compound & symmetry & method & result \\
\hline
tetragonal TaSiSe & P4/nmm & r2SCAN+rVV10 & mass density 8.65 g cm⁻³; energy relative to competing phases 70 meV atom⁻¹; atomisation energy per atom 5.93 eV/atom; DOS(E_F) 0.36 per eV per atom \\
rhombohedral PtBi4Te3 & R-3m & r2SCAN+D4 & mass density 9.25 g cm⁻³; energy relative to competing phases 26 meV atom⁻¹; DOS(E_F) 0.29 per eV per atom \\
orthorhombic Bi4Zn2Nb3Hf5Cs & Pmm2 & r2SCAN+rVV10 & mass density 9.67 g cm⁻³; atomisation energy per atom 4.69 eV/atom; DOS(E_F) 0.495 per eV per atom \\
PdPt3Hg4 & P4/mmm & DFT-PBEsol & mass density 18.14 g cm⁻³; energy relative to competing phases 35 meV atom⁻¹; DOS(E_F) 0.25 per eV per atom \\
cubic VMn3N4 & Pm-3m & DFT (r2SCAN) & mass density 6.19 g cm⁻³; energy relative to competing phases 47 meV atom⁻¹; atomisation energy per atom 4.92 eV/atom; DOS(E_F) 0.55 per eV per atom \\
orthorhombic AuCu11Sr3RbO16 & Imm2 & r2SCANh & mass density 5.55 g cm⁻³; energy relative to competing phases 53 meV atom⁻¹ \\
monoclinic ThZn8Cu16Ge7S32 & Cm & B3LYP & mass density 4.27 g cm⁻³ \\
hexagonal V2Gd2O2Se3 & P6_3/mmc & DFT (r2SCAN) & mass density 6.91 g cm⁻³; energy relative to competing phases 14 meV atom⁻¹; atomisation energy per atom 5.71 eV/atom \\